DFT results

Formula  Space group  System  Method  Remark  Result
Au7In3  P-3c1  -  LDA  doubtful: it includes the strain energy of another functional's geometry  formation energy from the elements -0.14 eV atom⁻¹
Li4UO5  I4/m, #87  (110) slab, d_slab = 4.7 Å  HSE06  -  γ_surf 0.53 J m-2